Within LC-ωPBE-D3(BJ)/SMD//B3LYP-D4, the aqueous cleavage of the Si-Si bond of SiH(OSiH3)(SiH3)-SiH3 (a cluster model of silicon's native oxide) by acid hydrolysis with H3O⁺ (3 further explicit waters, etchant at 1 mol/L, direct path with no adduct) (remark: this method missed its lab check; probably too high, as the hydronium must stay beside the bond) is found to have a free energy of the pre-reaction complex with respect to the isolated reactants at 25 °C of 42.5 kJ/mol, a transition-state free energy relative to infinitely separated reactants at 25 °C (Si–O bond forms as Si–Si bond breaks, with 2 H transfers) of 172.3 kJ/mol and a ΔG(separated reactants → product complex) at 25 °C of -40.7 kJ/mol. Within DFT-r2SCAN, a defect pair of a H interstitial and an O monovacancy in wurtzite BeO (P6_3mc) (charge -1, Cs symmetry, local vibrational mode: the 3rd highest of 3) is found to have a fraction of the mode's kinetic energy localized on the defect's H atom of 0.92 and an inclination to the c axis of the motion of the hydrogen atom in the defect of 4 deg. A surface O atom (bonded to H and Hf, and to Hf of the adsorbate; 0.1 Å above the adsorbate-free surface's top heavy atom) beside the adsorbed product of the step O-HfBr3* + H2O → O-HfBr2(OH)* + HBr (earlier: HfBr4 binds at O-H and loses Br as HBr) on hydroxylated (-111) face of monoclinic-phase HfO2 bearing 2.3 terminal and 2.3 bridging OH groups per square nanometer (coverage 0.76 per nm²) was studied in HSE06 ΔSCF on r2SCAN+rVV10 geometries (remark: its lab check passed, but had no case like this; the product may have lower forms), where its O 1s binding energy shift relative to the substrate peak equals 1.94 eV. Within transition-state theory on r2SCAN+rVV10, the reaction Si-O + HF → Si-F + H-O of one molecule with one Si-O bond in amorphous CaMgSi2O6 (at one 1.62 Å bond picked for a low transition state, with the attacked Si bonded to 4 O, and the leaving O to 1 Si and 2 Mg at angles of 110° and 120° to the bond) (remark: not checked against measurements; a learned potential made the glass; other bonds change too; the search is unsure in glasses with a metal; the highest of 2 saddles; the attacked bond doesn't fully break; no tunnelling or back reaction) is found to have a log10 of the reaction rate per bond in s⁻¹ at 400 °C, in equilibrium with the gas at 1 bar of 8.9 and a log10 of the reaction rate per bond in s⁻¹ at 900 °C, in equilibrium with the gas at 1 bar of 7.6. An O atom (bonded to 4 In; 2.95 Å from the defect) at an O vacancy holding two H (charge +2; as one H on metal and a hydroxyl; the missing O was bonded to 1 In, 2 Ga and 1 Zn; nearest metals Ga at 1.7 Å, Zn at 2.0 Å, In at 2.2 Å, Ga at 2.9 Å and In at 3.8 Å) in amorphous indium gallium zinc oxide with an atomic ratio of In:Ga:Zn = 2:1:1 was studied in HSE06 on r2SCAN geometries (remark: such values missed their lab check; a learned potential made the glass), where its ¹⁷O C_Q equals 3.13 MHz. Within DFT-r2SCAN, a regular Si-Si bond with an added Cl atom near the nitrided SiO2/Si(001) interface (1.2 Å into the Si from interface 1) (remark: one site in one model; not checked against measurements) is found to have an E(products) − E(reactants) for passivation by atom exchange with molecular Cl2, with ε_F at silicon midgap of -0.66 eV and a ΔE_pass (from HCl, 1/2 H2 released, E_F at Si midgap, negative if exothermic) of 0.31 eV. A Mo atom (bonded to O and 4 Cl, and to 2 Si and Ti of the surface) of intact adsorbed MoOCl4 on bare TiSi2 (001) substrate (C54 phase) (coverage 0.64 per nm²) was studied in r2SCAN ΔSCF on r2SCAN+rVV10 geometries (remark: not checked against measurements; the thin slab distorts; the surface is metastable, as it has a lower form; partly dissociated, with a bond stretched by over 18%; at best metastable, as a reacted form is lower; about the mean of a spin-split line; less sure for a transition metal in a compound), where its ΔBE(Mo 3d5/2) vs. Mo bonded to O and 4 Cl in MoOCl4(g) (adsorbate-free surface work function added) equals -7.80 eV, its initial-state part of the Mo 3d5/2 shift (relative to Mo bonded to O and 4 Cl in gaseous MoOCl4, after adding the adsorbate-free surface's work function) equals -4.65 eV and its final-state (screening) part of the Mo 3d5/2 shift (relative to Mo bonded to O and 4 Cl in gaseous MoOCl4, after adding the adsorbate-free surface's work function) equals -3.15 eV. A defect pair of an Al monovacancy and Hf on the Al site in alpha-Al2O3 (R-3c) (charge 0, spin 1, about C1 symmetry, nucleus: Hf with 6 O at 1.90 to 2.25 Å, part of the defect, 3.48 Å from the atom with the most spin) was studied in r2SCAN on HSE06 geometries, where its spin density integrated over the atom's Voronoi cell equals -0.001 electrons. IrO2 (P4_2/mnm) (rutile-type structure, in shear on (110) along [001], other stresses relaxed) was studied in DFT-r2SCAN, where its strain normal to the shear plane at 21% shear strain equals 0.9 %, its strain normal to the shear plane at 24.5% shear strain equals 1.4 % and its strain normal to the shear plane at 28% shear strain equals 2.1 %. Within HSE06 (relaxed in HSE06), F_O in amorphous Ga-Zn oxide (Ga:Zn = 1:5) (at an O site originally bonded to Ga at 1.87 Å, Zn at 2.02 Å, Zn at 2.03 Å, Zn at 2.12 Å, Fermi level at the conduction band minimum, against ½F2 and ½O2) (remark: a learned potential made the glass; not checked against measurements; one site in one model; includes a lasting rearrangement of the glass) is found to have a ΔE_f (charge +1) of -0.97 eV. Within HSE06-D3(BJ)//r2SCAN+rVV10, the etch step (*Ge)2(*GeBr)GeBr + H2O(g) + H2O(g) → (*Ge)2(*GeBr)Ge(OH) + HBr(g) + H2O(g) (H2O replacing Br, with a second H2O as the proton's relay) on Ge(100)-(2×1), with one Br on each dimer atom (1.28 nm² cell) (remark: r2SCAN+rVV10 missed its lab check on barriers; the saddle may be that of another motion) is found to have an energy barrier from the adsorbed reactants to the transition state of 1.15 eV, a transition-state energy relative to the separated reactants of 0.30 eV, a reverse barrier from the adsorbed products of 0.17 eV and a maximum energy increase from any state to any later state along the reaction path, counting desorption of 1.74 eV. Sr/Hf co-doped rocksalt AlN with 12.5% Sr and 12.5% Hf on the cation sites (stress-free, one quasi-random Al36Sr6Hf6N48 cell) was studied in HSE06 on r2SCAN+rVV10 geometries (remark: the same calculation in r2SCAN+rVV10 missed its lab check), where its relative energy with respect to the wurtzite phase equals 342.1 meV per formula unit.